Computed values

Q: What does DFT (PBE) give for AgCd$_2$FeTe$_4$ in Cm?
A: The unit-cell edge length a is 15.05 Å, the b-axis length is 4.517 Å, the unit-cell parameter c is 7.853 Å, the crystallographic density D$_x$ is 5.665 g/cm3, the mean nearest-neighbour distance is 2.702 Å and the angle β between the conventional lattice vectors a and c is 99.28 degrees.

Q: What does PBE+D3(BJ) give for MoReS$_4$ in P$\bar{6}$m2?
A: The crystallographic density D$_x$ is 6.682 g/cm3, the mean nearest-neighbour distance is 2.399 Å, the unit-cell edge length a is 3.140 Å, the unit-cell parameter c is 11.95 Å and the average nearest-neighbor distance at the 6-coordinate Mo site is 2.399 Å.